Calculated properties

IST (In₃SbTe₂) (#139), spin-orbit: if heavy by Eliashberg theory (on r2SCAN's linear response, with PBEsol's spin-orbit correction) => clean-limit coherence length (r2SCAN, with any SOC correction) 2119 nm, product λ⟨ω²⟩ of EPC constant and mean square phonon frequency in r2SCAN, with any SOC correction 52 meV²
Bi₂MgMnO₆ (#14) by r2SCAN+U => crystallographic density Dx 8.44 g/cm³, signed distance to the hull of all other phases (positive above) 18 meV/atom
Mg₂ZnTe₃ (#9), (101)-oriented surface by DFT (r2SCAN) => surface energy γ 0.36 J/m2
LaSb₃S₆ (#11) by r2SCAN+rVV10 => crystallographic density Dx 4.52 g/cm³, signed distance to the hull of all other phases (positive above) 4 meV/atom, cohesive energy per atom 3.98 eV atom⁻¹
Zr₃S (#63) by DFT (r2SCAN) => width of the energy window where the principal components of Re ε differ in sign 0.00 eV, C*ab 3, lightness in CIE L*a*b* colour space 79, redness (a*) 2, CIE b* 2, minimum plasma energy over polarizations 2.41 eV
Sr(VO)₂(PO₄)₂ (#43) by r2SCAN+U => formation energy from the elements -2.73 eV atom⁻¹
barium iodate (Ba(IO₃)₂) (#15) by hybrid DFT (HSE06) => computed energy gap 5.03 eV
Nb2C (Pbcn), (101) surface by DFT (r2SCAN) => E_vac − EF 3.60 eV
ScAlB3 (R-3m) by DFT (r2SCAN) => computed energy gap 0.00 eV
RbBa2IrO6 (P21/c) by Meep, on r2SCAN => polarization extinction ratio (PER) of the wire grid at 248 nm 0.5 dB, TM transmittance of the wire-grid polarizer at 248 nm 98 %
Ni21Ga2B6 (Fm-3m) by Meep, on r2SCAN => dense-line contrast of the mask 94.5 %, mask's best-focus shift between two pitches 8.6 nm
Zr₄AlGe (#97) by DFT (r2SCAN) => net magnetic moment μ 0.00 μB/atom
trirutile LiFe₂F₆ (#102) by Boltzmann equation in r2SCAN+U (remark: without scattering by spins) => κ_lat anisotropy ratio (max/min) at 300 K from BTE calculations using r2SCAN with a Hubbard U correction 1.30, r2SCAN+U BTE phonon thermal conductivity κph in the direction of poorest heat conduction at 300 K 2.75 W/(m K), mean phonon thermal conductivity κph at 300 K calculated using r2SCAN with a Hubbard U correction 3.31 W/(m K)
chalcopyrite cadmium germanium arsenide, (211)-oriented surface by r2SCAN+rVV10 => surface energy γ 0.78 J/m2
Pr3GaTe2 (C2/m) by r2SCAN+rVV10 (remark: 4f moments left out) => net magnetic moment μ 0.00 μB/atom
silicon diselenide (SiSe₂) (#43) by Meep, on r2SCAN with the gap of HSE06 => metalens zone efficiency at 633 nm 60.5 %